Calculated properties

| formula | space group | case | method | remark | isotropic ⁷³Ge hyperfine constant [MHz] | uniaxial part (A∥ − A_iso)/2 of the Ge-73 hyperfine tensor [MHz] |
|---|---|---|---|---|---|---|
| diamond-cubic Ge | Fd-3m | Cu on Ge's site, at the measured lattice, charge 0, spin 1/2, about Cs symmetry, nucleus: Ge with 4 Ge at 2.45 to 2.46 Å, 3.99 Å from the atom with the most spin, mean of 2 alike | DD-PBE0 on HSE06 geometries | probably depends on the cell's size; sensitive to the k-mesh; rough, as it's sensitive to the k-mesh; the isotropic part lacks core polarization | -4.57 | -2.13 |